Simulation summary

Task: estimate the r2SCAN+rVV10 result for the reaction Y-O + NH3 → Y-NH2 + H-O of one molecule with one Y-O bond in amorphous-phase Y<sub>2</sub>Si<sub>2</sub>O<sub>7</sub> (site: 2.37 Å Y–O bond (typical), attacked Y CN 7 (O), leaving O with 1 Si and 2 Y neighbours at 87° and 129° to the bond, end point of the reaction) (remark: a learned potential made the glass; other bonds change too; the attacked bond doesn't fully break).
Answer: distance from the attacked Y to the leaving O 2.51 Å, distance from the attacked Y to the molecule's N 2.44 Å, distance from the molecule's N to the transferred H 2.93 Å and distance from the leaving O to the transferred H 0.98 Å